- Ca3GeN3 (space group R-3): r2SCAN static dielectric constant 13.8
- Lu2CuO4 (space group I4/mmm): r2SCAN and HSE06 static dielectric constant 28.8
- MoTeSe (space group R3m): r2SCAN and r2SCAN+rVV10 static dielectric constant 15.4
- SrAl2O4 (space group P6_3): r2SCAN static dielectric constant 10.1
- CaBiS2F (space group P4/nmm): r2SCAN and r2SCAN+rVV10 static dielectric constant 123.0
- BaSrCu2Se2F2 (space group P4mm): r2SCAN static dielectric constant 12.7
- orthorhombic SrH2: r2SCAN static dielectric constant 10.0
- NaIO3 (space group Pnma): r2SCAN static dielectric constant 11.6
- UTiNb2O10 (space group Fddd): r2SCAN static dielectric constant 37.4
- stenonite (Sr2Al(CO3)F5): r2SCAN static dielectric constant 6.9
- RbCdCl3 (space group Pnma): r2SCAN and r2SCAN+rVV10 static dielectric constant 6.6
- La4O4Se3 (space group Amm2): r2SCAN static dielectric constant 23.7
- Sr3Cr2HfO9 (space group C2): r2SCAN+U and HSE06 static dielectric constant 39.7
- α-Cu2As2O7: r2SCAN and HSE06 static dielectric constant 7.8
- TiTaO4 (space group Cmmm): PBEsol+U static dielectric constant 66.2
- KFe(SO4)2·H2O (space group P21/m): r2SCAN+U and HSE06 static dielectric constant 7.4
- BSe (space group P-3m1): r2SCAN and r2SCAN+rVV10 static dielectric constant 7.1
- BiAuO2 (space group P2_1/m): r2SCAN static dielectric constant 26.8
- LiBaBO3 (space group P2_1/c): r2SCAN static dielectric constant 10.7
- α-Ce(SO4)2·4H2O: r2SCAN and r2SCAN+rVV10 static dielectric constant 11.0
- LiCo(SO4)F (space group P-1): r2SCAN+U and HSE06 static dielectric constant 6.5
- α-Mg3As2: r2SCAN static dielectric constant 11.7
- Y2GeO5 (space group C2/c): r2SCAN static dielectric constant 11.6
- BaCu(SeO3)2 (space group P21/c): r2SCAN and HSE06 static dielectric constant 8.4